| Crystal | Symmetry | System | Method | κ<sub>L</sub> along a in a single 100 nm grain [W m⁻¹ K⁻¹] | κ<sub>L</sub> ∥ b (within one 100 nm grain) [W m⁻¹ K⁻¹] | Lattice thermal conductivity κ<sub>L</sub> of an individual 100 nm crystallite along the c axis [W m⁻¹ K⁻¹] |
|---|---|---|---|---|---|---|
| Ag2 As2 Ca1 Sr1 | P-3m1 | evaluated at temperature T = 300 K | r²SCAN | 1.4 | 1.4 | 0.87 |